Calculated properties

| Formula | Symmetry | System | Theory | Remark | Result | experiment |
|---|---|---|---|---|---|---|
| TiTaWC3 | I4mm | - | PBEsol | - | electronic DOS in a window of about ±0.2 eV centered on the Fermi energy 0.305 states/eV per atom; arithmetic mean of the Voigt and Reuss shear moduli 218.1 GPa; VRH-averaged elastic modulus E 536.7 GPa; C11 628.2 GPa; C12 267.8 GPa; C13 122.7 GPa | - |
| Ru₃Zr | Pm3̄m | - | PBEsol | - | electronic DOS in a window of about ±0.2 eV centered on the Fermi energy 1.082 states/eV per atom; average v_F 4.661 10⁵ m/s; isotropically averaged Drude plasma energy 7.441 eV; direction-averaged ρλ 5.339 10⁻¹⁶ Ω m² | - |
| HfWC | P3m1 | - | PBEsol | - | electronic DOS in a window of about ±0.2 eV centered on the Fermi energy 0.363 states/eV per atom; average v_F 2.261 10⁵ m/s; arithmetic mean of the Voigt and Reuss shear moduli 115.0 GPa; VRH-averaged elastic modulus E 298.7 GPa; C11 438.6 GPa; C12 160.9 GPa | - |
| Pd₂CaGe₂ | I4/mmm | - | PBE | - | electronic DOS in a window of about ±0.2 eV centered on the Fermi energy 0.528 states/eV per atom | - |
| Au | Fm-3m | - | PBEsol | - | electronic DOS in a window of about ±0.2 eV centered on the Fermi energy 0.283 states/eV per atom; average v_F 13.39 10⁵ m/s; arithmetic mean of the Voigt and Reuss shear moduli 24.67 GPa; VRH-averaged elastic modulus E 70.72 GPa; C11 194.8 GPa; C12 167.5 GPa | shear modulus = 28 GPa (fcc, 293 K), Young's modulus = 79 GPa (fcc), C11 = 190 GPa, C12 = 157 GPa (fcc) |
| HfNbN | P3m1 | on the lattice of HfMoN | r²SCAN | - | electronic DOS in a window of about ±0.2 eV centered on the Fermi energy 0.218 states/eV per atom; average v_F 4.200 10⁵ m/s; isotropically averaged Drude plasma energy 2.996 eV; bare in-plane plasma frequency ω_p,ab 2.861 eV; intraband plasma frequency ω_p (E ∥ c) 3.249 eV; direction-averaged ρλ 27.38 10⁻¹⁶ Ω m² | - |
| rock-salt columbium carbide | - | - | r²SCAN | - | electronic DOS in a window of about ±0.2 eV centered on the Fermi energy 0.354 states/eV per atom; average v_F 8.416 10⁵ m/s; isotropically averaged Drude plasma energy 7.665 eV; direction-averaged ρλ 7.147 10⁻¹⁶ Ω m² | - |
| NiCu2Ag | P4/mmm | - | LDA | - | electronic DOS in a window of about ±0.2 eV centered on the Fermi energy 0.492 states/eV per atom; arithmetic mean of the Voigt and Reuss shear moduli 57.73 GPa; VRH-averaged elastic modulus E 156.9 GPa; C11 230.1 GPa; C12 156.5 GPa; C13 169.8 GPa | - |
| lanthanum nickel borocarbide (LaNi₂B₂C) | I4/mmm | - | PBEsol | - | electronic DOS in a window of about ±0.2 eV centered on the Fermi energy 0.369 states/eV per atom | - |
| B2 MgAg | Pm-3m | - | PBEsol | - | electronic DOS in a window of about ±0.2 eV centered on the Fermi energy 0.280 states/eV per atom; average v_F 12.71 10⁵ m/s; isotropically averaged Drude plasma energy 8.519 eV; direction-averaged ρλ 9.082 10⁻¹⁶ Ω m² | - |
| full-Heusler SnNi₂Ti | - | in the ScNi₂Sn lattice | LDA | - | electronic DOS in a window of about ±0.2 eV centered on the Fermi energy 0.672 states/eV per atom; average v_F 3.100 10⁵ m/s; maximum atom-resolved spin moment 0.000 μB | - |
| CsCl-type PdMg | - | biaxially strained by -1% in the (001) plane | r²SCAN | - | electronic DOS in a window of about ±0.2 eV centered on the Fermi energy 0.389 states/eV per atom; isotropically averaged Drude plasma energy 7.502 eV; bare in-plane plasma frequency ω_p,ab 7.210 eV; intraband plasma frequency ω_p (E ∥ c) 8.056 eV; direction-averaged ρλ 8.546 10⁻¹⁶ Ω m²; ρ_0λ within the basal plane 8.623 10⁻¹⁶ Ω m² | - |
| Al₃Ni₂ | P3̄m1 | in the Pt₂Al₃ lattice | PBEsol | - | electronic DOS in a window of about ±0.2 eV centered on the Fermi energy 0.294 states/eV per atom; isotropically averaged Drude plasma energy 4.933 eV; bare in-plane plasma frequency ω_p,ab 5.298 eV; intraband plasma frequency ω_p (E ∥ c) 4.106 eV; direction-averaged ρλ 15.09 10⁻¹⁶ Ω m²; ρ_0λ within the basal plane 13.11 10⁻¹⁶ Ω m² | - |
| AuLaGe | P6₃mc | biaxially strained by -0.75% in the (0001) plane | PBEsol | doubtful | electronic DOS in a window of about ±0.2 eV centered on the Fermi energy 0.222 states/eV per atom | - |
| PtRu3 | Pmmm | - | WC | - | electronic DOS in a window of about ±0.2 eV centered on the Fermi energy 1.017 states/eV per atom; average v_F 4.806 10⁵ m/s | - |
| TiNb₂C₃ | P3̄m1 | - | PBEsol | - | electronic DOS in a window of about ±0.2 eV centered on the Fermi energy 0.334 states/eV per atom; arithmetic mean of the Voigt and Reuss shear moduli 211.0 GPa; VRH-averaged elastic modulus E 513.2 GPa; C11 577.5 GPa; C12 150.1 GPa; C13 180.6 GPa | - |
| beta1-ZnNi | P4/mmm | - | r²SCAN | - | electronic DOS in a window of about ±0.2 eV centered on the Fermi energy 0.283 states/eV per atom; average v_F 7.712 10⁵ m/s; isotropically averaged Drude plasma energy 6.441 eV; bare in-plane plasma frequency ω_p,ab 5.483 eV; intraband plasma frequency ω_p (E ∥ c) 8.021 eV; direction-averaged ρλ 9.920 10⁻¹⁶ Ω m² | - |
| Ga₂Re | P6₃/mmc | - | PBEsol | - | electronic DOS in a window of about ±0.2 eV centered on the Fermi energy 0.345 states/eV per atom; isotropically averaged Drude plasma energy 3.651 eV; bare in-plane plasma frequency ω_p,ab 3.818 eV; intraband plasma frequency ω_p (E ∥ c) 3.292 eV; direction-averaged ρλ 18.14 10⁻¹⁶ Ω m²; ρ_0λ within the basal plane 17.25 10⁻¹⁶ Ω m² | - |
| hcp scandium | - | - | LDA | doubtful | electronic DOS in a window of about ±0.2 eV centered on the Fermi energy 1.884 states/eV per atom | - |
| C15 V₂Ta | - | +3% equibiaxial strain in (001), other strain components zero | PBEsol | - | electronic DOS in a window of about ±0.2 eV centered on the Fermi energy 1.366 states/eV per atom; isotropically averaged Drude plasma energy 3.291 eV; bare in-plane plasma frequency ω_p,ab 3.171 eV; intraband plasma frequency ω_p (E ∥ c) 3.519 eV; direction-averaged ρλ 8.794 10⁻¹⁶ Ω m²; ρ_0λ within the basal plane 9.428 10⁻¹⁶ Ω m² | - |
| NbSiAs | P4/nmm | - | PBEsol | - | electronic DOS in a window of about ±0.2 eV centered on the Fermi energy 0.196 states/eV per atom; isotropically averaged Drude plasma energy 2.051 eV; bare in-plane plasma frequency ω_p,ab 2.133 eV; intraband plasma frequency ω_p (E ∥ c) 1.877 eV; direction-averaged ρλ 49.15 10⁻¹⁶ Ω m²; ρ_0λ within the basal plane 44.13 10⁻¹⁶ Ω m² | - |
| AuLi₃ | Fm3̄m | - | PBE | - | electronic DOS in a window of about ±0.2 eV centered on the Fermi energy 0.330 states/eV per atom; average v_F 7.343 10⁵ m/s | - |
| Be | P63/mmc | +2.4% uniaxial strain along [0001], other dimensions held | PBEsol | - | electronic DOS in a window of about ±0.2 eV centered on the Fermi energy 0.057 states/eV per atom; isotropically averaged Drude plasma energy 5.289 eV; bare in-plane plasma frequency ω_p,ab 5.680 eV; intraband plasma frequency ω_p (E ∥ c) 4.404 eV; direction-averaged ρλ 22.05 10⁻¹⁶ Ω m²; ρ_0λ within the basal plane 19.59 10⁻¹⁶ Ω m² | - |
| hexagonal close-packed yttrium | - | biaxially strained by +1% in the (0001) plane | AM05 | - | electronic DOS in a window of about ±0.2 eV centered on the Fermi energy 1.909 states/eV per atom; average v_F 2.696 10⁵ m/s; strain-induced change in total energy 1.665 meV/atom; mean in-plane stress σ_∥ (positive = tensile) 0.883 GPa | - |